ScInZn2O5 in P6_3/mmc, on the lattice of Zn2InGaO5
functional: PBEsol
electron effective mass: 0.25 m0

HfSi7C8 in Pm
functional: PBEsol
elastic-constant Debye temperature TD: 789.5 K